Computed values

Task: estimate the DFT (r2SCAN) result for Mn<sub>3</sub>Co<sub>2</sub>Ge<sub>3</sub> (space group P6<sub>3</sub>/mcm, #193).
Answer: magnetic moment per atom 1.33 μB per atom

Q: What does DFT (r2SCAN) give for PdSnS (space group P2<sub>1</sub>3, #198)?
A: The mean atomic volume is 19.6 Å^3/atom.